Calculated properties

harmonic phonons in HSE06 (as a correction to r2SCAN's) predicts that Be2SeS in P-4m2 has a HSE06 mean phonon frequency ⟨ω⟩ of 370 1/cm, a zero-point vibrational energy calculated with HSE06 of 68.8 meV atom⁻¹, a lowest phonon frequency at zone-boundary wavevectors that double the primitive cell (HSE06, imaginary taken as negative) of 108.1 1/cm and an upper limit of the phonon spectrum calculated with HSE06 of 655 1/cm.